Computed values

| Formula | Space group | Theory | Result |
|---|---|---|---|
| Mg3WP4 | No. 2 | r²SCAN+rVV10 | density 4.14 g/cc; signed distance to the hull of all other phases (positive above) 117 meV per atom; crystal binding energy relative to isolated atoms 4.05 eV per atom |
| MoB2O6 | Cm | DFT-r2SCAN | ΔEf -2.29 eV per atom |